## monoclinic HfO2(010) between TiN(001) electrodes, interstitial O (2.1 Å into the monoclinic HfO2(010) from the electrode's outer plane; nearest its centre are O at 0.0 Å, Hf at 2.1 Å and Hf at 2.2 Å) in a stack
PBEsol on r2SCAN geometries results
remark: atoms' shifts narrowly missed their lab check; one small model of the interface; the stack has a lower, rebuilt form; includes a wider rearrangement of the stack; atoms move off their sites
initial-state Hf 4f binding energy shift due to the defect, for a single atom 2.1 Å from the defect centre: -0.83 eV
initial-state Hf 4f BE shift due to the defect for the atom with the lower of 2 distinct values 2.2 Å from its center: 0.23 eV
defect-induced ΔE_B(Hf 4f) (initial state, one atom 2.2 Å from the defect center, higher of 2 distinct values there): 0.36 eV
initial-state Ti 2p binding energy shift due to the defect, for a single atom 2.2 Å from the defect centre: -0.03 eV
initial-state O 1s binding energy shift due to the defect, for a single atom 2.5 Å from the defect centre: -1.12 eV
initial-state O 1s BE shift due to the defect for the atom with the lower of 2 distinct values 2.8 Å from its center: -0.35 eV